Ca2NbNi3As4 in P-4m2 | r²SCAN | C_abs/V of a small sphere in water (400–700 nm): 17 μm²/μm³ | C_abs/V of a small sphere in water (700–1350 nm): 7.4 μm²/μm³
tetragonal HfPd5In2 in I4/mmm | r²SCAN | C_abs/V of a small sphere in water (400–700 nm): 9.8 μm²/μm³ | C_abs/V of a small sphere in water (700–1350 nm): 4.9 μm²/μm³
monoclinic Zn2In3Ga7 in P2/m | r²SCAN | C_abs/V of a small sphere in water (400–700 nm): 5.4 μm²/μm³ | C_abs/V of a small sphere in water (700–1350 nm): 1.3 μm²/μm³
trigonal LaYRh2Ga2 in P-3m1 | r²SCAN | C_abs/V of a small sphere in water (400–700 nm): 19 μm²/μm³ | C_abs/V of a small sphere in water (700–1350 nm): 5.6 μm²/μm³
orthorhombic Sr4PdPt3 in Pmm2 | r²SCAN | C_abs/V of a small sphere in water (400–700 nm): 16 μm²/μm³ | C_abs/V of a small sphere in water (700–1350 nm): 6.3 μm²/μm³
Ti2RuZn in P4/mmm | r²SCAN | C_abs/V of a small sphere in water (400–700 nm): 11 μm²/μm³ | C_abs/V of a small sphere in water (700–1350 nm): 3.6 μm²/μm³
tetragonal Sr2AgGa3Ge4 in P-4m2 | r²SCAN | C_abs/V of a small sphere in water (400–700 nm): 12 μm²/μm³ | C_abs/V of a small sphere in water (700–1350 nm): 5.4 μm²/μm³
orthorhombic Hf3TiC4 in Cmmm | r²SCAN | C_abs/V of a small sphere in water (400–700 nm): 15 μm²/μm³ | C_abs/V of a small sphere in water (700–1350 nm): 6.7 μm²/μm³
ZrPd5As in P4/mmm | r²SCAN | C_abs/V of a small sphere in water (400–700 nm): 13 μm²/μm³ | C_abs/V of a small sphere in water (700–1350 nm): 2.9 μm²/μm³
Ag5Zn2Al4 in C2/m | r²SCAN | C_abs/V of a small sphere in water (400–700 nm): 9.8 μm²/μm³ | C_abs/V of a small sphere in water (700–1350 nm): 3.6 μm²/μm³
tetragonal NbPd6Au2 in P42/mnm | r²SCAN | C_abs/V of a small sphere in water (400–700 nm): 10 μm²/μm³ | C_abs/V of a small sphere in water (700–1350 nm): 3.4 μm²/μm³
tetragonal TiRh5Si in P4/mmm | r²SCAN | C_abs/V of a small sphere in water (400–700 nm): 7.9 μm²/μm³ | C_abs/V of a small sphere in water (700–1350 nm): 4.4 μm²/μm³
tetragonal TiAu in P4/mmm | r²SCAN | C_abs/V of a small sphere in water (400–700 nm): 20 μm²/μm³ | C_abs/V of a small sphere in water (700–1350 nm): 7.0 μm²/μm³
monoclinic Pd5Cu2Zn2 in Cm | r²SCAN | C_abs/V of a small sphere in water (400–700 nm): 20 μm²/μm³ | C_abs/V of a small sphere in water (700–1350 nm): 4.3 μm²/μm³
tetragonal Mg3MnAu4 in P4/mmm | r²SCAN | C_abs/V of a small sphere in water (400–700 nm): 15 μm²/μm³ | C_abs/V of a small sphere in water (700–1350 nm): 2.2 μm²/μm³
orthorhombic TiTaB3 in Cmcm | r²SCAN | C_abs/V of a small sphere in water (400–700 nm): 13 μm²/μm³ | C_abs/V of a small sphere in water (700–1350 nm): 4.8 μm²/μm³
tetragonal LaNi2P2 in P4/nmm | r²SCAN | C_abs/V of a small sphere in water (400–700 nm): 16 μm²/μm³ | C_abs/V of a small sphere in water (700–1350 nm): 7.3 μm²/μm³
monoclinic Ba2AgZn3 in Cm | r²SCAN | C_abs/V of a small sphere in water (400–700 nm): 22 μm²/μm³ | C_abs/V of a small sphere in water (700–1350 nm): 6.4 μm²/μm³
tetragonal CaYNiO4 in I4mm | r2SCAN+U | C_abs/V of a small sphere in water (400–700 nm): 8.5 μm²/μm³ | C_abs/V of a small sphere in water (700–1350 nm): 15 μm²/μm³
rhombohedral Hf2Cu2Zn15 in R-3m | r²SCAN | C_abs/V of a small sphere in water (400–700 nm): 12 μm²/μm³ | C_abs/V of a small sphere in water (700–1350 nm): 5.3 μm²/μm³
rhombohedral Zn6InGa8 in R-3 | r²SCAN | C_abs/V of a small sphere in water (400–700 nm): 4.2 μm²/μm³ | C_abs/V of a small sphere in water (700–1350 nm): 1.3 μm²/μm³
hP16-WB3 in P63/mmc | r²SCAN | C_abs/V of a small sphere in water (400–700 nm): 9.4 μm²/μm³ | C_abs/V of a small sphere in water (700–1350 nm): 3.1 μm²/μm³
ZrPt9Ga2 in P4/mmm | r²SCAN | C_abs/V of a small sphere in water (400–700 nm): 8.5 μm²/μm³ | C_abs/V of a small sphere in water (700–1350 nm): 3.2 μm²/μm³
NdAu2Ge2 in I4/mmm | r²SCAN | C_abs/V of a small sphere in water (400–700 nm): 14 μm²/μm³ | C_abs/V of a small sphere in water (700–1350 nm): 5.8 μm²/μm³
orthorhombic NiRh4 in Immm | r²SCAN | C_abs/V of a small sphere in water (400–700 nm): 7.1 μm²/μm³ | C_abs/V of a small sphere in water (700–1350 nm): 1.5 μm²/μm³
tetragonal CuAgZnAl in P4mm | r²SCAN | C_abs/V of a small sphere in water (400–700 nm): 11 μm²/μm³ | C_abs/V of a small sphere in water (700–1350 nm): 4.5 μm²/μm³
monoclinic Hf4Rh5Pt in C2/m | r²SCAN | C_abs/V of a small sphere in water (400–700 nm): 12 μm²/μm³ | C_abs/V of a small sphere in water (700–1350 nm): 4.5 μm²/μm³
InTe3 in Cmcm | r2SCAN+rVV10 | C_abs/V of a small sphere in water (400–700 nm): 17 μm²/μm³ | C_abs/V of a small sphere in water (700–1350 nm): 3.6 μm²/μm³
Mg2Au3Zn in P4/mmm | r²SCAN | C_abs/V of a small sphere in water (400–700 nm): 8.0 μm²/μm³ | C_abs/V of a small sphere in water (700–1350 nm): 2.5 μm²/μm³
Ba4Ta3VO12 in Im-3m | r2SCAN+U | C_abs/V of a small sphere in water (400–700 nm): 14 μm²/μm³ | C_abs/V of a small sphere in water (700–1350 nm): 3.0 μm²/μm³
rhombohedral Nb6Zn7 in R-3m | r²SCAN | C_abs/V of a small sphere in water (400–700 nm): 13 μm²/μm³ | C_abs/V of a small sphere in water (700–1350 nm): 4.1 μm²/μm³
ScMoB2 in Amm2 | r²SCAN | C_abs/V of a small sphere in water (400–700 nm): 11 μm²/μm³ | C_abs/V of a small sphere in water (700–1350 nm): 4.4 μm²/μm³